How well do first-principles methods describe beta-MoSi2?

Lattice constant a
- calculated, r2SCAN: 4.587 Å
- calculated, PBE: 4.618 Å
- calculated, PBEsol: 4.58 Å
- measured: 4.642 Å (hexagonal C40, metastable phase)
- measured: 4.605 Å (CrSi2 type, low-temperature phase)

Density
- calculated, PBE: 6.205 g/cm³
- calculated, PBEsol: 6.345 g/cm³
- calculated, r2SCAN: 6.322 g/cm³
- measured: 6.32 g/cm³ (β, CrSi2 type)
- measured: 6.29 g/cm³ (C40, hexagonal, X-ray)

Lattice constant c
- calculated, r2SCAN: 6.579 Å
- calculated, PBEsol: 6.573 Å
- calculated, PBE: 6.614 Å
- measured: 6.56 Å (CrSi2 type, low-temperature phase)
- measured: 6.55 Å (β, CrSi2 type)